First-principles data

- amorphous In-Ga mixed oxide with a molar In-to-Ga ratio of 1:5, Ga atom (bonded to 4 O; 3.66 Å from the defect) at an O vacancy holding two H (charge +2; as one H on metal and a hydroxyl; the missing O was bonded to 3 Ga; nearest metals Ga at 1.8 Å, Ga at 2.1 Å, Ga at 2.1 Å, Ga at 3.1 Å and Ga at 3.6 Å): r2SCAN meta-GGA (remark: not checked against measurements; a learned potential made the glass; without the cell's charged background, about 0.2 eV higher per unit of positive charge; with the core hole its sign may differ) initial-state Ga 1s binding-energy shift (relative to its element's mean in the defect-free film) 0.15 eV, initial-state Ga 1s binding-energy shift (relative to the same atom without the defect) 0.00 eV
- amorphous In-Ga mixed oxide with a molar In-to-Ga ratio of 1:2, Ga atom (bonded to 4 O; 3.67 Å from the defect) at interstitial H (charge -1; as a hydroxyl; nearest metals Ga at 2.5 Å, Ga at 2.5 Å, Ga at 2.5 Å, Ga at 2.6 Å and In at 2.8 Å): r2SCAN meta-GGA (remark: not checked against measurements; a learned potential made the glass; metals trap two of the electrons, and in HSE06 such forms are almost never as stable as charge +1; includes a lasting rearrangement of the glass; without the cell's charged background, about 0.2 eV higher per unit of positive charge; with the core hole its sign may differ) initial-state Ga 1s binding-energy shift (relative to its element's mean in the defect-free film) 0.23 eV, initial-state Ga 1s binding-energy shift (relative to the same atom without the defect) 0.06 eV
- amorphous In-Ga-Zn oxide (In:Ga:Zn = 1:4:1), Ga atom (bonded to 5 O; 3.95 Å from the defect) at interstitial H (charge +1; as a hydroxyl; nearest metals Zn at 2.4 Å, Ga at 2.5 Å, Ga at 2.5 Å, In at 2.7 Å and In at 2.8 Å): r2SCAN meta-GGA (remark: not checked against measurements; a learned potential made the glass; without the cell's charged background, about 0.2 eV higher per unit of positive charge; with the core hole its sign may differ) initial-state Ga 1s binding-energy shift (relative to its element's mean in the defect-free film) -0.19 eV, initial-state Ga 1s binding-energy shift (relative to the same atom without the defect) 0.08 eV
- Ga2O3 in the amorphous phase, Ga atom (bonded to 5 O; to 6 O without the defect; 3.62 Å from the defect) at an O vacancy (charge +2; the missing O was bonded to 3 Ga; nearest metals Ga at 1.7 Å, Ga at 2.0 Å, Ga at 2.8 Å, Ga at 3.3 Å and Ga at 3.3 Å): r2SCAN meta-GGA (remark: not checked against measurements; a learned potential made the glass; includes a lasting rearrangement of the glass; without the cell's charged background, about 0.2 eV higher per unit of positive charge; with the core hole its sign may differ) initial-state Ga 1s binding-energy shift (relative to its element's mean in the defect-free film) 0.27 eV, initial-state Ga 1s binding-energy shift (relative to the same atom without the defect) 0.18 eV